DFT results

Formula; Symmetry; Functional; Remark; Result; measured
BaAu6Si; R-3m; DFT (r2SCAN); -; "R(450 nm) 56 %; R(550 nm) 61 %; R(633 nm) 56 %; R(650 nm) 55 %"; -
orthorhombic perovskite FeO₃Tb; -; r2SCAN+U; 4f levels left out; "energy above the ground-state hull 0.0 meV/atom; volumetric mass density 7.69 g/cm³; net non-4f magnetic moment 0.00 μB per formula unit"; density = 7.657 g/cm³ (single crystal, X-ray density, X-ray diffraction)
Sc4RuRh; P4/mmm; DFT (r2SCAN); -; "real part of the dielectric function at 633 nm -0.50; imaginary relative permittivity (2nk) at 633 nm 13"; -
InIrSe₃; R3̄; r2SCAN+rVV10; -; "electron DOS effective mass 0.15 m0; electron effective density of states (Nc) at 300 K 1.4e+18 cm⁻³; energy difference between the first and second conduction bands 1.71 eV; effective mass of holes 1.0 m0; m*_DOS,h 3.5 m0; effective density of states in the valence band at 300 K 1.7e+20 cm⁻³"; -
Ca₃Ga₂Pt₂; Pbcm; DFT (r2SCAN); -; N(EF) with SOC 0.39 per eV per atom; -
Hf₃P₂Sb₂Zr; P3m1; DFT (r2SCAN); -; "Sb 5p PDOS per atom integrated over occupied states 3.6; centre of gravity of the occupied Sb 5p states with respect to the Fermi energy -3.10 eV; P 3p PDOS per atom integrated over occupied states 3.7; centre of gravity of the occupied P 3p states with respect to the Fermi energy -4.41 eV"; -
Br₈K₂NaNp; P2/m; r2SCAN+rVV10; -; absolute value of the spin moment μS at the Np site (SOC included) 2.82 Bohr magnetons; -
Bi₂Hf₃VZr₃; P6̄2m; DFT (r2SCAN); -; "Js 0.063 T; spin polarization at EF 40 %"; -
HfNb₂Sn₂Zr; I4mm; DFT (r2SCAN); -; formation energy from the elements -0.41 eV atom⁻¹; -
Sr₂Te₆Tl₃U; C2/m; r2SCAN+rVV10; -; "Vzz at the Sr nucleus 1.08 ×10²¹ V/m²; quadrupole asymmetry parameter for strontium 0.71; Sr quadrupolar coupling constant CQ (absolute value) 7.97 MHz; highest NQR transition frequency for Sr 1.27 MHz"; -
CuRb₂TaTe₄; Fddd; r2SCAN+rVV10; -; "Vzz at the Rb nucleus -1.65 ×10²¹ V/m²; quadrupole asymmetry parameter for rubidium 0.35; Rb quadrupolar coupling constant CQ (absolute value) 5.33 MHz; highest NQR transition frequency for Rb 2.72 MHz; Vzz at the Cu nucleus -1.47 ×10²¹ V/m²; quadrupole asymmetry parameter for copper 0.27"; -
GdRbSe₂; R3̄m; r2SCAN+rVV10 shifted to the HSE06 gap; -; "static index of refraction (electronic only) 2.28; high-frequency dielectric constant ε∞ 5.21; refractive index n (λ = 589 nm) 2.44; static electronic birefringence 0.118; birefringence at a wavelength of 589 nm 0.171; reciprocal dispersive power 9.9"; -